Task: estimate the PBE result for ZrTaB₂ (space group R-3m).
Answer: lowest optical-branch frequency at the BZ center (negative for an imaginary mode) 182.3 cm⁻¹

Q: What does PBE give for PtSi₄ (space group P4/nbm)?
A: The lowest optical-branch frequency at the BZ center (negative for an imaginary mode) is 116.7 cm⁻¹.

Task: estimate the MACE-MPA-0+D3(BJ) (machine-learned potential) result for W₂MoS₃Se₃ (space group Cm).
Answer: lowest optical-branch frequency at the BZ center (negative for an imaginary mode) 70.89 cm⁻¹

Task: estimate the PBEsol result for BeZn₃S₃Se (space group R3m).
Answer: lowest optical-branch frequency at the BZ center (negative for an imaginary mode) 49.98 cm⁻¹

Q: What does PBE give for AuInTe2 (space group P3m1)?
A: The lowest optical-branch frequency at the BZ center (negative for an imaginary mode) is 21.16 cm⁻¹.

Task: estimate the PET-OMAD-S (machine-learned potential) result for AgCu₂Sn (space group P-6m2).
Answer: lowest optical-branch frequency at the BZ center (negative for an imaginary mode) 96.25 cm⁻¹

Q: What does PBEsol give for In4GaPAs4 (space group Imm2)?
A: The lowest optical-branch frequency at the BZ center (negative for an imaginary mode) is 43.50 cm⁻¹.

Task: estimate the PET-OMAD-S (machine-learned potential) result for SnSi₂Ge₃ (space group P3m1).
Answer: lowest optical-branch frequency at the BZ center (negative for an imaginary mode) 40.88 cm⁻¹